Calculated properties

We ran r2SCAN on HSE06 geometries on Pd on Al's site in alpha-Al2O3 (R-3c) (charge -1, spin 1, about C3 symmetry, nucleus: Al with 6 O at 1.89 to 1.95 Å, 2.68 Å from the atom with the most spin) and found that its quadrupole coupling eQVzz/h of ²⁷Al is 1.97 MHz and its net spin on the atom (in its Voronoi cell) is -0.003 electrons.
We ran r2SCAN on HSE06 geometries on Zn on Al's site next to a vacancy of Al in wurtzite AlN (P63mc) (charge 0, spin 1, about Cs symmetry, nucleus: Al with 4 N at 1.87 to 1.88 Å, 3.82 Å from the atom with the most spin, mean of 2 alike) (remark: the ground state is unsure; may be spin-contaminated) and found that its quadrupole coupling eQVzz/h of ²⁷Al is 3.01 MHz and its net spin on the atom (in its Voronoi cell) is -0.001 electrons.
We ran HSE06 hybrid DFT on the Al_La–Al_La pair in A-lanthanum(III) oxide (charge +1, spin 1/2, about C1 symmetry, nucleus: Al with 4 O at 1.77 to 1.85 Å and 1 Al at 2.65 Å, part of the defect, 3.35 Å from the atom with the most spin) and found that its quadrupole coupling eQVzz/h of ²⁷Al is 11.6 MHz, its field-gradient asymmetry η is 0.18, its net spin on the atom (in its Voronoi cell) is -0.003 electrons and its net p spin on the atom (in its PAW sphere) is -0.001 electrons.
We ran HSE06 hybrid DFT on Al on Ti's site next to interstitial H in anatase TiO2 (I41/amd) (charge +1, spin 1/2, about Cs symmetry, nucleus: Al with 6 O at 1.84 to 1.98 Å, part of the defect, 1.92 Å from the atom with the most spin) (remark: a lower, rearranged state exists) and found that its quadrupole coupling eQVzz/h of ²⁷Al is -2.87 MHz, its field-gradient asymmetry η is 0.48, its net spin on the atom (in its Voronoi cell) is -0.007 electrons, its net s spin on the atom (in its PAW sphere) is -0.002 electrons, its net p spin on the atom (in its PAW sphere) is -0.004 electrons and its net d spin on the atom (in its PAW sphere) is -0.002 electrons.